Computed values

| Crystal | Symmetry | Case | Method | Remark | Result |
|---|---|---|---|---|---|
| reaction Ru(C2H5)Cp(CO)2* → RuCp(CO)2* + C2H5* on Ru(0001) precovered with 1.9 (Cp) per nm² | - | slab cell with a surface area of 1.59 nm² | rev-vdW-DF2 | - | transition-state Ru–C bond length for the bond being broken 2.54 Å; imaginary frequency of the transition state (magnitude, rigid slab) 341 cm⁻¹; transition-state net Bader charge of the adsorbate -1.19 e; zero-point energy correction to the forward activation energy -0.09 eV |
| m-HfO₂ | - | nearest-neighbor Si(Hf)–Nᵢ pair, charge +1, C1 symmetry, atom: the defect's N, with 2 O, 1 Si and 2 Hf as neighbours | r2SCAN | - | largest eigenvalue of the on-site force-constant matrix (all other atoms held fixed) 34.9 eV/Å²; on-site force constant along the intermediate principal axis (all other atoms fixed) 21.0 eV/Å²; on-site IFC (softest axis, other atoms fixed) 16.8 eV/Å² |
| wurtzite AlN alloyed with Sc at 41.7% of the cation sites | - | (0001) film, -1% biaxial strain, one Al₂₈Sc₂₀N₄₈ SQS | r²SCAN+rVV10 | this method missed its lab check | εxx^∞ (x ⊥ c) 5.12; ε∞,∥ 5.37 |
| h-BN | P63/mmc | Y on B's site, with the pure elements as reservoirs | r²SCAN+rVV10 with HSE06 band edges | not converged with the cell's size; not checked against measurements | formation energy with the Fermi level at midgap 3.30 eV; stable charge state q at midgap EF 0.00 e |
| step in which adsorbed CH₂CHCHCO and adsorbed O react to give adsorbed CHCHCHCO and adsorbed OH on Rh(211) | - | - | harmonic transition-state theory on optB88-vdW//rev-vdW-DF2 | the same calculation in rev-vdW-DF2 missed its lab check on barriers | log10 k_fwd (s⁻¹ per site, unit coverages) at 200 °C -0.3; log10 k_fwd (s⁻¹ per site, unit coverages) at 300 °C 1.9; log10 k_fwd (s⁻¹ per site, unit coverages) at 400 °C 3.5; log10 of the reverse rate coefficient in s⁻¹ per surface site at 300 °C, for unit coverages of the reacting species 0.6 |
| anatase TiO₂ | - | N(O), charge +2, spin 1/2, about Cs symmetry, nucleus: O with 1 N at 1.37 Å and 2 Ti at 1.96 to 2.09 Å, 1.37 Å from the atom with the most spin | PBEsol on HSE06 geometries | this charge is never the stable one | ¹⁷O isotropic hyperfine coupling constant -13.2 MHz; axial component of the ¹⁷O hyperfine tensor, (A∥ − A_iso)/2 -48.2 MHz; ¹⁷O quadrupole coupling constant -9.21 MHz; Voronoi atomic spin population ρ 0.278 electrons |
| crystalline germanium (Fd-3m) with 8.1×10²⁰ cm⁻³ of indium impurities occupying 1.85% of the lattice sites | - | periodic dopants in charge state q = 0, undoped lattice parameters from r2SCAN, w/o SOC, CB edge taken as Ec(L) | TASK on r²SCAN geometries | the same calculation in HSE06 missed its lab check; the band edge that is followed isn't the host's outermost in this method | theoretical carrier-induced bandgap shift at matched hole density (undoped host, uniform neutralising background) 0.010 eV |
| wurtzite AlN | P6₃mc, no. 186 | Al(N), q = +3, S = 1/2, approximately C1 symmetry | r²SCAN on HSE06 geometries | this charge is never the stable one | total spin population on the Al atoms 0.71 electrons; total spin population on the N atoms 0.29 electrons |
| In-Ga-Zn oxide (amorphous, 3:2:1 metal atomic ratio) | - | In atom (bonded to 5 O; 3.48 Å from the defect) at an O vacancy (charge 0; the missing O was bonded to 2 In and 2 Ga; nearest metals In at 2.1 Å, In at 2.1 Å, Ga at 2.1 Å, Ga at 2.4 Å and In at 3.5 Å) | r2SCAN | not checked against measurements; a learned potential made the glass; with the core hole its sign may differ | ΔEB(In 1s, initial state) with respect to the pristine-film In average -0.26 eV; initial-state chemical shift of the In 1s XPS binding energy from the same atom's defect-free value -0.02 eV |
| amorphous InGaZnO4 of low density (5.24 g/cm³) | - | In atom (bonded to 5 O; to 4 O without the defect; 3.15 Å from the defect) at an O vacancy (charge +2; the missing O was bonded to 2 In and 2 Zn; nearest metals Zn at 2.3 Å, Zn at 3.1 Å, In at 3.1 Å and In at 3.2 Å) | LAK on r²SCAN geometries | such values missed their lab check, which had only other elements; a learned potential made the glass | nuclear quadrupole interaction constant C_Q(¹¹⁵In) 239 MHz |
| bare Cu(111) | - | reaction [C4H9S]* + Hf(NEtMe)4 → NEtMe* + [C4H9S]Hf(NEtMe)3* (Hf(NEtMe)4 = tetrakis(ethylmethylamido)hafnium) at a full inhibitor layer of butanethiol (bound by BuSH → C4H9S* + ½ H2; 6.1 per nm²), 1.48 nm² cell | rev-vdW-DF2//r²SCAN+rVV10 | not checked against measurements; a product has no bond to the surface, and might desorb; a surface atom is drawn up, over an unknown barrier; the separated products may be too high | ΔE, separated reactants → separated products 3.78 eV |
| splitting of chemisorbed COH into adsorbed CO and a hydrogen adatom on Si-terminated C54-type TiSi₂(111) | - | - | rev-vdW-DF2 | - | transition-state O–H bond length for the bond being broken 1.30 Å; imaginary frequency of the transition state (magnitude, rigid slab) 1271 cm⁻¹; transition-state net Bader charge of the adsorbate -1.53 e; zero-point energy correction to the forward activation energy -0.17 eV |